| formula | space group | method | remark | structural energy difference relative to the P4/nmm form [meV atom⁻¹] |
|---|---|---|---|---|
| WS3 | P6/mmm, hexagonal | PET-OMat-S (machine-learned potential) | doubtful: it includes the strain energy of another functional's geometry | 24.65 |